Simulation summary

trigonal Ag2 Ca1 Sr1 Zn2 in P3̄m1 was studied in r2SCAN, where its L* value equals 86, its a* (CIELAB colour) equals 0.00, its b* equals -4 and its CIE 1976 a,b chroma equals 4. Within r2SCAN, tetragonal Cu6 Mn1 Se8 W1 in P4̄m2 is found to have a Vzz at the Mn nucleus of -0.76 ×10²¹ V/m², a (Vxx − Vyy)/Vzz at the Mn site of 0.00, an absolute value of the nuclear quadrupole coupling constant of manganese of 6.04 MHz, a highest Mn NQR frequency of 1.81 MHz, a Vzz at the W nucleus of 3.44 ×10²¹ V/m² and a (Vxx − Vyy)/Vzz at the W site of 0.00. tetragonal Cr1 Pt9 Ta2 in P4/mmm was studied in r2SCAN (remark: metallic, and in good metals electrons carry most of the heat), where its B/G equals 2.33, its longitudinal sound velocity vL equals 4.54 km s⁻¹, its shear wave velocity equals 2.37 km s⁻¹, its mean sound speed equals 2.65 km s⁻¹, its characteristic Debye temperature Θ equals 317 K and its minimal lattice thermal conductivity (k_min) equals 0.83 W m-1 K-1. Within r2SCAN, monoclinic Cu1 O8 P2 Sn1 in P2₁/m is found to have a slope of ln(magnetic moment) vs. ln(volume) of 0.08 and a bulk modulus of elasticity of 35.3 GPa. Within HSE06, triclinic Co5 O28 P8 in P1̄ is found to have a calculated band-gap energy of 0.26 eV. Ag2FeGeS4 in I-4 was studied in r2SCAN, where its B/G equals 3.56, its longitudinal sound velocity vL equals 4.42 km s⁻¹, its shear wave velocity equals 2.00 km s⁻¹, its mean sound speed equals 2.25 km s⁻¹, its characteristic Debye temperature Θ equals 241 K and its minimal lattice thermal conductivity (k_min) equals 0.61 W m-1 K-1. Within r2SCAN, Fe3ZnAl4 in P4/mmm is found to have a reflectivity (450 nm) of 54 %, a reflectivity (550 nm) of 52 %, a reflectivity (633 nm) of 53 % and a reflectivity (650 nm) of 53 %. Within r2SCAN, LaCu2GeSi in I4mm is found to have a product of resistivity and electron mean free path along the least favourable axis of 16.6 ×10⁻¹⁶ Ω m².